Calculated properties

Crystal  Symmetry  System  Functional  Remark  Result
BaCu₂Si  R3̄m  neutral vacancy on the silicon sublattice, cell size N_atoms = 32  GAM  -  mean density of states in a window of roughly ±0.4 eV centred on E_F 0.480 states/eV per atom
Fe₅PtPdNi₃  Amm2  (010) surface, t_film = 5.4 Å  BLYP  -  mean density of states in a window of roughly ±0.2 eV centred on E_F 0.937 states/eV per atom; largest on-site spin moment 3.056 μB
Ca₂MgZn₄Ge₃  P4̄m2  neutral vacancy on the calcium sublattice, cell size N_atoms = 30  PBEsol  -  mean density of states in a window of roughly ±0.4 eV centred on E_F 0.256 states/eV per atom
BaPt₂Sb₂  C2/m  (110) surface, t_film = 4.8 Å  LDA  -  mean density of states in a window of roughly ±0.2 eV centred on E_F 0.533 states/eV per atom
Ti₂RuAl₃  P6₃/mmc  (101̄0) surface, t_film = 13.2 Å  PBEsol  -  mean density of states in a window of roughly ±0.2 eV centred on E_F 1.100 states/eV per atom
L12 Ni3Fe  Pm-3m  Hf substituting for Ni, 1 in 24  HSE03  doubtful  net spin magnetisation per cell 43 μB
Ca4Ag2InGa  R-3m  Si substituting for Ga, 1 in 4  SevenNet-l3i5 (machine-learned potential)  -  substitution energy E_sub 0.05 eV
Ta₃W₃Mo₂  Immm  (100) surface, t_film = 8.0 Å  vdW-DF3-opt2  -  WF 4.33 eV